First-principles data

DFT (PBE) predicts that tungsten molybdenum oxide (W$_{2}$MoO$_{9}$) (Cmmm) (biaxially strained by +1.5% in the (001) plane) has a longest center-to-vertex distance in the Mo coordination polyhedron of 1.936 Å and a lattice strain Δd/d$_{0}$ of the (001) planes of -0.175 %.